Computed values

Crystal, Space group, Theory, Calculated electronic band gap [eV]
hexagonal ordered CaAuAs0.5P0.5, P-6m2, hybrid DFT (HSE06), 0.00
trigonal AgGaMo2O8, P-3m1, hybrid DFT (HSE06), 4.61
triclinic C10H7BrN2O2, P-1, hybrid DFT (HSE06), 2.24
trigonal BaYOsO6, P312, hybrid DFT (HSE06), 1.29
trigonal LiCaBiF6, P-31c, hybrid DFT (HSE06), 6.62
monoclinic C5H4N2O4Zn, P21/c, hybrid DFT (HSE06), 4.22
trigonal Ac6MnSi2S14, P3, hybrid DFT (HSE06), 2.71
trigonal NaAgTc2O8, P-3m1, hybrid DFT (HSE06), 3.44